Simulation summary

crystal  symmetry  case  theory  remark  result
zinc-blende GaAs  F-43m  Cu on Ga's site next to O on As's site, charge -1, C3v symmetry, local vibrational mode: the only one, 2-fold degenerate  RPBE at r2SCAN's lattice  -  harmonic wavenumber (64-site cell, one k-point) 389 cm-1
reaction in which water breaks the Si-H bond of aqueous SiH2(OH)-H  -  alternative direct route with no adduct rather than the lowest route found, in neat water with 3 additional explicit waters  DLPNO-CCSD(T)/CBS//B3LYP-D4 plus ωB97M-V/SMD solvation  this method missed its lab check  Gibbs energy barrier at 25 °C (largest rise from the reactants or any minimum reached first) 121.0 kJ/mol
BAs  #216  Fe substituting for B at the (111) coherent twin boundary, rotational twin, charge state 0  PBEsol on r2SCAN geometries  not checked against measurements  segregation energy (on the site nearest the fault plane, negative if bound) 0.082 eV; segregation energy (on the lowest site near the fault, negative if bound) 0.004 eV
amorphous In-Ga oxide (In:Ga = 2:1)  -  In atom (bonded to 5 O; to 6 O without the defect; 2.97 Å from the defect) at interstitial H (charge +1; as a hydroxyl; nearest metals In at 2.4 Å, In at 2.4 Å, In at 3.0 Å, Ga at 3.1 Å and Ga at 3.1 Å)  LAK on r2SCAN geometries  such values missed their lab check, which had only other elements; a learned potential made the glass; the sign means little, as η is near 1  quadrupole coupling C_Q of ¹¹⁵In -341 MHz
amorphous In-Ga oxide (In:Ga = 1:2)  -  In atom (with a share of the trapped electrons; neighbours O at 2.13, 2.16, 2.16 and 2.17 Å; nearest metal In at 3.06 Å; 2.77 Å from the defect) at interstitial H (charge -1; as a hydroxyl; nearest metals Ga at 2.4 Å, In at 2.8 Å, Ga at 2.9 Å, Ga at 3.1 Å and Ga at 3.4 Å)  r2SCAN  not checked against measurements; a learned potential made the glass; metals trap two of the electrons, and in HSE06 such forms are almost never as stable as charge +1; without the cell's charged background, about 0.2 eV higher per unit of positive charge; with the core hole its sign may differ  initial-state In 1s binding-energy shift (relative to its element's mean in the defect-free film) 0.47 eV; initial-state In 1s binding-energy shift (relative to the same atom without the defect) 0.34 eV
surface reaction NbCl5* → NbCl4* + Cl* on silicon-terminated NbSi2(10-12) precovered with 6.5 CH3/nm²  -  A = 1.53 nm²  r2SCAN+rVV10//rev-vdW-DF2  the same calculation in rev-vdW-DF2 missed its lab check on clean surfaces' barriers; the surface itself rearranges; the layer rearranges into a higher form than its reference, and a lower one may exist; may include a further rebuilding of the surface; getting through the layer probably has a higher barrier; it binds differently on the clean surface  energy of the transition state less that on the clean surface, both relative to the gas 2.63 eV
anatase TiO2 with 3 V for Ti and 1 Li for Ti in 16 formula units  -  lowest arrangement found, stress-free, space group P1  DD-PBE0 on r2SCAN+rVV10 geometries  not checked against measurements  calculated band gap 3.23 eV
reaction Rh(EtCp)(cod)* + O* → Rh(cyclo[CH2CH2CHCHCH2CHCHCH])(EtCp)* + OH* on Rh(211) precovered with 7.9 O per nm²  -  1.78 nm² cell, cod: 1,5-cyclooctadiene  optB88-vdW//rev-vdW-DF2  the same calculation in rev-vdW-DF2 missed its lab check on clean surfaces' barriers; the layer rearranges into a higher form than its reference, and a lower one may exist; it binds differently on the clean surface; the clean surface's cell may differ in width  energy of the transition state less that on the clean surface, both relative to the gas 2.06 eV
homogeneous gas-phase silylation step GaF3 + SiHCl3 → Ga(SiCl3)F2 + HF  -  -  CCSD(T)//ωB97X-D3(BJ)  not checked against measurements  reaction enthalpy at 298 K 49.7 kJ/mol
a-In-Zn-O (cation ratio In:Zn = 1:2)  -  O atom (neighbours Zn at 1.94 Å (which has 4 O), Zn at 2.05 Å (5 O), In at 2.18 Å (5 O), In at 2.24 Å (6 O)), pristine structure from quench run 5, 1 eV line broadening, absolute energy scale set by the measured peak of ZnO  r2SCAN with a full core hole  not checked against measurements; a learned potential made the glass  peak cross-section of the O K-edge absorption (1st of 3 peaks) 1.02 Mb; peak cross-section of the O K-edge absorption (2nd of 3 peaks) 0.95 Mb; peak cross-section of the O K-edge absorption (3rd of 3 peaks) 0.35 Mb
surface reaction CoH(PF3)4(ads) → CoH(PF3)3(ads) + PF3(ads) on Co/Si-terminated CoSi(100) with preadsorbed Si at a coverage of 14.1 nm⁻²  -  A = 1.56 nm²  RPBE//rev-vdW-DF2  the clean surface's value is doubtful  energy of the transition state less that on the clean surface, both relative to the gas 0.57 eV
TaLiO3  #161  LiNbO3 prototype, isotropic in-plane tensile strain in (0001), out-of-plane dimension relaxed  r2SCAN  past the first instability in r2SCAN  volume change (at 8% biaxial strain) 12.9 %; volume change (at 10% biaxial strain) 17.4 %
tetragonal P4mm PbZr0.5Ti0.5O3(001) slab between two Ir-terminated IrAl(001) contacts held at the same potential  -  16 cation planes thick, ending in (Zr,Ti)O2 below and PbO above, ordered alloy, CsCl-type IrAl strained to fit the film, abrupt single-domain model, polarized away from the top interface  r2SCAN+rVV10  not checked against measurements; the electrode is strained by up to 5.7%; carriers spilled into the film in r2SCAN+rVV10, so barriers and fields reflect a pinned band edge, not the interface  out-of-plane zero-field polarization of the structure in the film's middle 72.2 μC/cm²; electric displacement field in the film's middle 69.6 μC/cm²
OH-terminated bixbyite Y2O3(111) with a bridging OH density of 3.1 nm⁻²  -  C atom (in CH3O3S; bonded to 3 H and S) of the adsorbed product of the step OH* + MeSO3H → O3SMe* + H2O, θ = 0.52 nm⁻²  PBEsol ΔSCF on r2SCAN+rVV10 geometries  its lab check passed, but had no case like this; the product may have lower forms  core-level C 1s binding energy (from the vacuum level of the adsorbate-free surface, calibrated to one measured line) 290.73 eV
β-Si3N4 (0001) surface with NH2 and NH coverages of 6.0 and 6.0 nm⁻², loaded with 5.3 nm⁻² HCl  -  one impact of a neutral 25 eV Ar atom, normal incidence, aimed 0.1 Å from the highest Si atom, on a line passing 1.22 Å from an H 4.1 Å above the top and 0.33 Å from an H 3.1 Å above the top, slab at 0 K  r2SCAN molecular dynamics  the total energy wasn't well conserved; an atom too slow to escape was removed all the same; one trajectory, not a mean  kinetic energy of the atoms that stay (at the run's end, after 358 fs) 5.89 eV; gain in potential energy (at the run's end, after 358 fs) 10.87 eV; energy carried off by the damping that stands for the surrounding solid (at the run's end, after 358 fs) 7.02 eV
gaseous SnMe2Br  -  name: bromodimethyltin  binary-encounter-Bethe (BEB) theory on G0W0 levels//ωB97X-D3(BJ)  this method missed its lab check  peak total electron-impact ionization cross section 15.5 Å²
reaction Ru(C2H5)Cp(CO)2* → RuCp(CO)2* + C2H5* on Ru(0001) precovered with 5.0 C2H5 per nm²  -  A = 1.59 nm²  r2SCAN+rVV10//rev-vdW-DF2  the same calculation in rev-vdW-DF2 missed its lab check on clean surfaces' barriers; the layer rearranges into a higher form than its reference, and a lower one may exist; the search may have missed a lower arrangement of the layer  activation barrier from the adsorbed reactant 0.74 eV
HCOO adsorbed on Ir(111) precovered with 2.9 PF3 per nm²  -  1.03 nm² cell  optB88-vdW//rev-vdW-DF2  the same calculation in rev-vdW-DF2 missed its lab check on clean surfaces  formation energy (against H2O(g), CH4(g) and H2(g)) 0.97 eV; change in adsorption energy from the clean surface (positive if weaker) -0.02 eV
α-quartz SiO2  P3221  Sn on Si's site next to interstitial H, net spin 1 μB at charge 0 and 0 μB at charge -1  DD-r2SCAN  it has rearranged away from the named sites  mass-weighted displacement ΔQ between the charge states (0/-1) 8.42 amu^½ Å; largest displacement of an atom between the charge states (0/-1) 0.56 Å
H at an interstitial site in amorphous In-Ga-Mg oxide (In:Ga:Mg = 1:1:1 at. ratio)  -  sample #3 (154 atoms), Fermi level at the CBM, relative to ½H2  HSE06 (relaxed in HSE06)  a learned potential made the glass; the activation energy is too high, to judge by measurements on In-Ga-Zn oxides  lowest formation energy plus long-range migration barrier (charge +1) 0.90 eV
amorphous phase of In-Ga-Zn-O with 5:1:6 cation stoichiometry  -  O atom (bonded to 2 In and 1 Zn; 3.83 Å from the defect) at interstitial H (charge +1; as a hydroxyl; nearest metals In at 2.5 Å, In at 2.6 Å, In at 2.7 Å, Ga at 2.7 Å and Zn at 3.0 Å)  r2SCAN  such values missed their lab check; a learned potential made the glass  quadrupole coupling C_Q of ¹⁷O 3.41 MHz; field-gradient asymmetry η 0.65
a-In-Zn-O (cation ratio In:Zn = 1:5)  -  O atom (bonded to 1 In and 3 Zn; 3.07 Å from the defect) at an O vacancy (charge +2; the missing O was bonded to 1 In and 2 Zn; nearest metals In at 2.1 Å, Zn at 2.3 Å, Zn at 2.4 Å, Zn at 3.1 Å and Zn at 3.1 Å)  HSE06 on r2SCAN geometries  such values missed their lab check; a learned potential made the glass  quadrupole coupling C_Q of ¹⁷O 4.32 MHz
amine-functionalized monoclinic HfO2(001) bearing 3.8 bridging NH2 and 3.8 bridging OH groups per square nanometer  -  surface Hf atom (bonded to 5 O and N, and to O of the adsorbate; 1.3 Å below the adsorbate-free surface's top heavy atom) beside reacted W(CO)6 (turned into C6H2NO6W (with NH2 from the slab, on Hf)), θ = 0.95 nm⁻²  r2SCAN on r2SCAN+rVV10 geometries  the surface is metastable, as it has a lower form; other products may be lower  Bader charge of Hf (ground state) 2.61 e; Bader charge of Hf (with the core hole, counting its charge) 2.74 e
fluorinated anatase TiO2(101) carrying 10.3 F/nm²  -  reaction Ti(Me2amd)2* + F* + H(Me2amd)(g) → Ti(Me2amd)3* + HF(g) (Me2amd = N,N'-dimethylacetamidinate) at a top Ti atom (originally bonded to 4 O and 2 F), cell area 1.16 nm²  RPBE//r2SCAN+rVV10  not checked against measurements; a state may be metastable; crowded by its periodic images  reaction energy of the ligand's uptake 1.93 eV
W on Hf's site near the interface of monoclinic HfO2(001) on amorphous SiO2  -  1.1 Å into the monoclinic HfO2 layer from interface 2, 7-fold coordinated by O  HSE06  one site in one model; this method missed its lab check  isotropic W-183 hyperfine coupling of the atom with the most spin (charge state 0) -151.7 MHz
a-In-Ga-O (cation ratio In:Ga = 1:1)  -  O atom (neighbours Ga at 1.87 Å (which has 5 O), In at 2.13 Å (6 O), In at 2.20 Å (6 O), In at 2.31 Å (6 O)), defect-free quenched configuration #7  r2SCAN  not checked against measurements; a learned potential made the glass  initial-state O 1s binding-energy shift (relative to its element's mean in the defect-free film) -0.03 eV
otherwise H-saturated diamond(001)-2×1 slab  -  reaction BH2* → BH* + H* (decomposition of an adsorbed fragment; the group's H moves to a surface C atom that is bonded to its site) at the two atoms of one dimer (C-BH2 and bare C), surface supercell of 1.01 nm²  RPBE//r2SCAN+rVV10  r2SCAN+rVV10 missed its lab check on barriers; other bonds change too; the surface rearranged as it relaxed  reverse barrier 0.71 eV
VSi2  #180  freestanding 1.9 nm thick membrane with (0001) surface orientation, made, 9-atomic-layer-thick film  r2SCAN  not checked against measurements; magnetic here, unlike the bulk, perhaps spuriously  excess energy over the bulk crystal (0 K) 0.171 eV/atom; excess energy per nominal surface area (0 K) 2.08 J/m²
wurtzite Al0.75Sc0.25N with Hf on 6.25% of the cation sites and compensating vacancies on 2.08% of the cation sites  -  (0001) film at +1% biaxial strain, one quasi-random Al32Sc12Hf3N48 cell, uniform polarization reversal through the layered hexagonal structure  r2SCAN+rVV10  -  volume per cation site (at the transition state) 21.04 Å³; c/a ratio (at the transition state) 1.345; calculated band gap (at the transition state) 1.97 eV
AlSb (space group F-43m) doped with O to 1.1×10²¹ cm⁻³ (6.25% substitution of Sb)  -  dopants neutral and periodically arranged, cell fixed at undoped r2SCAN+rVV10, Wyckoff site symmetry 3m, no SOC  HSE06 on r2SCAN geometries  not checked against measurements; other states lie between the host-like edges  calculated change in the band gap on doping (between the host-like band edges) 0.082 eV; calculated gap between the doped cell's filled and empty bands (at the sampled k-points) 0.122 eV
V_O with added H near the a-Al2O3/a-SiO2 interface  -  d_int = 1.7 Å (in a-SiO2, from interface #1)  TASK  one site in one model; the same calculation in HSE06 missed its lab check  transition level above valence band of amorphous Al2O3 (+1/-1) 4.58 eV
ZrN  Fm-3m  dissolved Ca, rich limits set by the pure elements or spontaneous vacancies, ignoring other compounds  RPBE on r2SCAN geometries  the same calculation in r2SCAN missed its lab check  equilibrium activation energy of diffusion by Zr vacancies, from its most stable site (Zr-rich) 6.09 eV; equilibrium activation energy of diffusion by Zr vacancies, from its most stable site (N-rich) 4.12 eV